Cu at the hcp Ru (21-31) twin grain boundary, one solute atom per 0.93 nm² by DFT-r2SCAN (remark: not checked against measurements; the host has moments that may be an artifact) => free-surface segregation energy from a substitutional site in bulk Ru (negative if bound) (solute left where the cleavage finds it) -1.46 eV